At the r2SCAN+rVV10 level, trigonal Ag1 As1 Ba2 Li2 Te2 in #164 shows an average volume per atom of 29.3 Å³ per atom.
According to PBEsol, tetragonal C3 Hf2 In3 O2 Sc7 Sr2 in #99 has an average volume per atom of 18.8 Å³ per atom.
At the HSEsol level, triclinic Al7 Cu15 Ga8 Sr1 Te32 Zn1 in #1 shows an average volume per atom of 27.2 Å³ per atom.
At the PBEsol level, monoclinic Cs2 Se3 Si1 in #12 shows an average volume per atom of 36.2 Å³ per atom.
At the r2SCAN level, tetragonal zirconium manganese germanide (Zr2MnGe2) in #127 shows an average volume per atom of 18.0 Å³ per atom.
At the r2SCAN level, Sr3CdB8S16 in P222 shows an average volume per atom of 19.0 Å³ per atom.
At the r2SCAN level, cubic magnesium cobalt phosphide (Mg4Co7P6) in #229 shows an average volume per atom of 12.0 Å³ per atom.
According to r2SCAN+U, GaTi3O8 in P-1 has an average volume per atom of 11.5 Å³ per atom.
At the r2SCAN level, triclinic Li15 Mn1 O7 P1 in #1 shows an average volume per atom of 10.0 Å³ per atom.
At the r2SCAN+rVV10 level, orthorhombic Ac3 As1 N1 Sb1 in #62 shows an average volume per atom of 31.8 Å³ per atom.
At the r2SCAN level, LiZr2Ta2C3O2 in P2/m shows an average volume per atom of 11.7 Å³ per atom.
According to HSE06+D3, Pb2UO5 in Pbca has an average volume per atom of 16.6 Å³ per atom.